DFT results

interstitial H near the interface of amorphous SiO2 on amorphous InGaZnO4 (model 2), 0.1 Å into the amorphous InGaZnO4 from interface 1, bonded to 1 O at charge +1, bonded to 1 In + 1 Zn at charge -1 by DFT-r2SCAN (remark: one site in one model; one charge is only metastable; the glass itself may hold the carrier; the same calculation in HSE06 missed its lab check) → thermodynamic transition level ε(+1/-1) relative to the valence band maximum of amorphous InGaZnO₄ 2.32 eV
V_O complex with 2 N replacing 2 neighboring O, near the a-Al₂O₃/a-InGaZnO₄ interface, 1.2 Å into the amorphous Al2O3 from interface 1 by HISS (remark: one site in one model; a metastable level in HSE06; includes a wider rearrangement of the stack; an unsure charge correction; the same calculation in HSE06 missed its lab check) → thermodynamic transition level ε(+2/+1) relative to the valence band maximum of amorphous InGaZnO₄ 2.16 eV